[r2SCAN] Nb3CoAl3Si2 (P-62m): mean Bader charge on niobium atoms = 0.79 e, mean Bader charge on cobalt atoms = -3.18 e, mean Bader charge on aluminum atoms = 1.70 e, mean Bader charge on silicon atoms = -2.15 e
[r2SCAN] SrIr2Ga5 (Immm): mean Bader charge on strontium atoms = 1.40 e, mean Bader charge on iridium atoms = -1.46 e, mean Bader charge on gallium atoms = 0.31 e
[r2SCAN+U+rVV10] Mo(SO4)2 (No. 2): mean Bader charge on molybdenum atoms = 2.43 e, mean Bader charge on sulfur atoms = 4.02 e, mean Bader charge on oxygen atoms = -1.31 e
[r2SCAN] EuSbBS4 (No. 62): mean Bader charge on europium atoms = 1.57 e, mean Bader charge on antimony atoms = 1.23 e, mean Bader charge on boron atoms = 1.79 e, mean Bader charge on sulfur atoms = -1.15 e
[r2SCAN] VSbO5 (No. 15): mean Bader charge on vanadium atoms = 2.33 e, mean Bader charge on antimony atoms = 3.18 e, mean Bader charge on oxygen atoms = -1.10 e
[r2SCAN] Sr5Cu2N4 (No. 130): mean Bader charge on strontium atoms = 1.40 e, mean Bader charge on copper atoms = 0.02 e, mean Bader charge on nitrogen atoms = -1.76 e
[r2SCAN] tetragonal strontium titanate: mean Bader charge on strontium atoms = 1.63 e, mean Bader charge on titanium atoms = 2.34 e, mean Bader charge on oxygen atoms = -1.32 e
[r2SCAN] Sc11Pd4Al9 (No. 65): mean Bader charge on scandium atoms = 1.43 e, mean Bader charge on palladium atoms = -1.99 e, mean Bader charge on aluminum atoms = -0.86 e
[r2SCAN] Nb2Se (No. 12): mean Bader charge on niobium atoms = 0.52 e, mean Bader charge on selenium atoms = -1.04 e
[r2SCAN] Ba2Rh3O9 (No. 197): mean Bader charge on barium atoms = 1.65 e, mean Bader charge on rhodium atoms = 1.74 e, mean Bader charge on oxygen atoms = -0.95 e
[r2SCAN+rVV10] Cs2LiAs (No. 63): mean Bader charge on cesium atoms = 0.66 e, mean Bader charge on lithium atoms = 0.84 e, mean Bader charge on arsenic atoms = -2.15 e
[r2SCAN+rVV10] LaThN2I (No. 11): mean Bader charge on lanthanum atoms = 1.86 e, mean Bader charge on thorium atoms = 2.34 e, mean Bader charge on nitrogen atoms = -1.71 e, mean Bader charge on iodine atoms = -0.77 e
[r2SCAN] Tm2ReC2 (No. 62): mean Bader charge on thulium atoms = 1.68 e, mean Bader charge on rhenium atoms = 0.07 e, mean Bader charge on carbon atoms = -1.71 e
[r2SCAN+U+rVV10] FeNpBr6 (P-31m): mean Bader charge on iron atoms = 1.21 e, mean Bader charge on neptunium atoms = 2.09 e, mean Bader charge on bromine atoms = -0.55 e
[r2SCAN] Na2RhO2F (No. 164): mean Bader charge on sodium atoms = 0.88 e, mean Bader charge on rhodium atoms = 1.27 e, mean Bader charge on oxygen atoms = -1.07 e, mean Bader charge on fluorine atoms = -0.89 e
[r2SCAN] TmSnGe (No. 63): mean Bader charge on thulium atoms = 1.52 e, mean Bader charge on tin atoms = -0.50 e, mean Bader charge on germanium atoms = -1.03 e
[r2SCAN+rVV10] Tl2AgAuTe2 (No. 187): mean Bader charge on thallium atoms = 0.47 e, mean Bader charge on silver atoms = 0.08 e, mean Bader charge on gold atoms = -0.31 e, mean Bader charge on tellurium atoms = -0.35 e
[r2SCAN+rVV10] CoThI (No. 164): mean Bader charge on cobalt atoms = -0.99 e, mean Bader charge on thorium atoms = 1.64 e, mean Bader charge on iodine atoms = -0.64 e
[r2SCAN] FrOCN (No. 46): mean Bader charge on francium atoms = 0.91 e, mean Bader charge on carbon atoms = 1.92 e, mean Bader charge on oxygen atoms = -1.32 e, mean Bader charge on nitrogen atoms = -1.51 e
[r2SCAN+rVV10] C13H19N3O2 (No. 4): mean Bader charge on carbon atoms = 0.21 e, mean Bader charge on hydrogen atoms = 0.03 e, mean Bader charge on oxygen atoms = -1.09 e, mean Bader charge on nitrogen atoms = -0.40 e
[r2SCAN] La2Ag2Ga3 (No. 12): mean Bader charge on lanthanum atoms = 1.37 e, mean Bader charge on silver atoms = -0.73 e, mean Bader charge on gallium atoms = -0.42 e
[r2SCAN] NiCN2 (P63/mmc): mean Bader charge on nickel atoms = 1.21 e, mean Bader charge on carbon atoms = 1.76 e, mean Bader charge on nitrogen atoms = -1.49 e
[r2SCAN] Ta4FeZn (No. 124): mean Bader charge on tantalum atoms = 0.58 e, mean Bader charge on iron atoms = -1.28 e, mean Bader charge on zinc atoms = -1.03 e
[r2SCAN] CaPt2Au10 (No. 69): mean Bader charge on calcium atoms = 1.55 e, mean Bader charge on platinum atoms = -0.19 e, mean Bader charge on gold atoms = -0.12 e
[r2SCAN] CrCo2ZnN (P4/mmm): mean Bader charge on chromium atoms = 0.98 e, mean Bader charge on cobalt atoms = 0.25 e, mean Bader charge on zinc atoms = 0.00 e, mean Bader charge on nitrogen atoms = -1.47 e
[r2SCAN] NiPd3Zn12 (No. 123): mean Bader charge on nickel atoms = -0.29 e, mean Bader charge on palladium atoms = -0.64 e, mean Bader charge on zinc atoms = 0.19 e
[r2SCAN+rVV10] Cs2Zn5(HPO4)6·4H2O (No. 2): mean Bader charge on cesium atoms = 0.92 e, mean Bader charge on zinc atoms = 1.42 e, mean Bader charge on hydrogen atoms = 0.64 e, mean Bader charge on phosphorus atoms = 3.88 e, mean Bader charge on oxygen atoms = -1.47 e
[r2SCAN] ScMgCu4Al2 (No. 123): mean Bader charge on scandium atoms = 1.50 e, mean Bader charge on magnesium atoms = 1.60 e, mean Bader charge on copper atoms = -1.18 e, mean Bader charge on aluminum atoms = 0.82 e
[r2SCAN] Pd3BiSb2 (No. 63): mean Bader charge on palladium atoms = -0.41 e, mean Bader charge on bismuth atoms = 0.45 e, mean Bader charge on antimony atoms = 0.39 e
[r2SCAN] Ti4Pd4Zn (No. 139): mean Bader charge on titanium atoms = 1.02 e, mean Bader charge on palladium atoms = -1.02 e, mean Bader charge on zinc atoms = 0.14 e
[r2SCAN] Ca2MgAuN (No. 123): mean Bader charge on calcium atoms = 1.38 e, mean Bader charge on magnesium atoms = 1.52 e, mean Bader charge on gold atoms = -2.05 e, mean Bader charge on nitrogen atoms = -2.23 e
[r2SCAN+rVV10] Ag3As11 (Cm): mean Bader charge on silver atoms = 0.15 e, mean Bader charge on arsenic atoms = -0.04 e